DFT results

The (001) facet of ScCuLa2Te5 [Cmc21] (half a layer of La termination above Te and La, from the bulk band edges) was studied in r²SCAN+rVV10, where its ionization energy equals 4.27 eV.

Within r2SCAN, the (100) facet of In3Rh4Sc [I4/mmm] (In3Rh4Sc termination above In3Rh4Sc) is found to have an outward relaxation of surface Rh atoms relative to the slab center of -0.16 Å and an outward relaxation of surface Sc atoms relative to the slab center of -0.03 Å.